Simulation summary

With PBE+D3(BJ), we obtain for tin on the indium site in AlInZnS4 (R3m) (1 out of 4) (remark: doubtful) a total spin moment per cell of 0.275 Bohr magnetons and a maximum site-projected spin moment of 0.058 Bohr magnetons.
With PBE, we obtain for tin on the phosphorus site (next to 1 Ga and 3 In) in GaInPAs (R3m) (1 out of 8) (remark: doubtful: the moment doesn't fit the electron count, so bands are partly filled on this k-mesh) a total spin moment per cell of 0.632 Bohr magnetons and a maximum site-projected spin moment of 0.136 Bohr magnetons.
Calculations on substitutional nitrogen in a sheet of C (carbon) (1 out of 32) with PBEsol (remark: doubtful: the moment doesn't fit the electron count, so bands are partly filled on this k-mesh) yield a total spin moment per cell of 0.500 Bohr magnetons and a maximum site-projected spin moment of 0.021 Bohr magnetons.
Calculations on a neutral aluminum vacancy (site 1 of 2) in AlGa2P3 (P3m1) (simulation box of 36 atoms) with PBE+D4 (remark: doubtful: the moment doesn't fit the electron count, so bands are partly filled on this k-mesh) yield a total spin moment per cell of 1.375 Bohr magnetons and a maximum site-projected spin moment of 0.342 Bohr magnetons.
Calculations on indium on the magnesium site in MgB2TiO6 (R-3) (1 out of 4) with AM05 yield a total spin moment per cell of 1 Bohr magnetons and a maximum site-projected spin moment of 0.268 Bohr magnetons.
With PBE+D4, we obtain for a neutral Cu-on-Ga antisite in Cu2GaAlS4 (I-4) (32-atom cell) (remark: doubtful: the moment doesn't fit the electron count, so bands are partly filled on this k-mesh) a total spin moment per cell of 0.592 Bohr magnetons and a maximum site-projected spin moment of 0.056 Bohr magnetons.
With PBE, we obtain for bromine on the tellurium site (6-fold site) in a sheet of Sb2Te3 (antimony telluride) (doped with 8.33% bromine) (remark: doubtful: the moment doesn't fit the electron count, so bands are partly filled on this k-mesh) a total spin moment per cell of 0.541 Bohr magnetons and a maximum site-projected spin moment of 0.022 Bohr magnetons.
Calculations on Hg substituting for In in Sc2InN3 (P-3m1) (under +3% of biaxial strain in the (0001) plane ({111} on the underlying cubic axes), 1 in 4) with PBE (remark: doubtful) yield a total spin moment per cell of 0.000 Bohr magnetons and a maximum site-projected spin moment of 0.000 Bohr magnetons.
With r2SCAN, we obtain for neutral iron on the copper site in Mn2FeCuO6 (R3) (simulation box of 40 atoms) (remark: doubtful: the moment doesn't fit the electron count, so bands are partly filled on this k-mesh) a total spin moment per cell of 10.16 Bohr magnetons and a maximum site-projected spin moment of 3.662 Bohr magnetons.
With PBE, we obtain for neutral interstitial hydrogen in wurtzite aluminum nitride (simulation box of 48 atoms) a total spin moment per cell of 1 Bohr magnetons and a maximum site-projected spin moment of 0.183 Bohr magnetons.
With PW91, we obtain for Pb substituting for Li (3-fold site) in Li8SnO6 (R-3) (12.5% Pb) (remark: doubtful: the moment doesn't fit the electron count, so bands are partly filled on this k-mesh) a total spin moment per cell of 0.676 Bohr magnetons and a maximum site-projected spin moment of 0.130 Bohr magnetons.
Calculations on phosphorus on the sulfur site (next to 3 Sn) in Sn2HfS6 (C2/m) (1 out of 18) with PBE+D3(BJ) (remark: doubtful) yield a total spin moment per cell of 0.293 Bohr magnetons and a maximum site-projected spin moment of 0.053 Bohr magnetons.
With vdW-DF-cx, we obtain for a neutral scandium vacancy in Sc2Ge2Te5 (P-3m1) (simulation box of 36 atoms) (remark: doubtful: the moment doesn't fit the electron count, so bands are partly filled on this k-mesh) a total spin moment per cell of 0.777 Bohr magnetons and a maximum site-projected spin moment of 0.166 Bohr magnetons.
Calculations on W substituting for Ti in Ti2MnCo (Fm-3m) (1 in 16) with PBEsol (remark: doubtful) yield a total spin moment per cell of 1.924 Bohr magnetons.
With PBEsol, we obtain for gallium on the zinc site in ZnMg2O3 (P-3m1) (1 out of 4) (remark: doubtful) a total spin moment per cell of 0.085 Bohr magnetons and a maximum site-projected spin moment of 0.027 Bohr magnetons.
With PBE+U, we obtain for sulfur on the oxygen site in O3-sodium chromite (1 out of 14) (remark: not the ground state) a total spin moment per cell of 21 Bohr magnetons and a maximum site-projected spin moment of 3.029 Bohr magnetons.